[r²SCAN+SOC] Al3 Au1 Ru2 (space group Cmmm, no. 65): near-Fermi-level density of states (DOS, window half-width ≈ 0.2 eV) = 0.179 states/eV per atom
[optB86b-vdW] Hf2 Y1 (space group R-3m, no. 166): near-Fermi-level density of states (DOS, window half-width ≈ 0.2 eV) = 1.226 states/eV per atom, average band velocity magnitude at E_F = 2.844 10⁵ m/s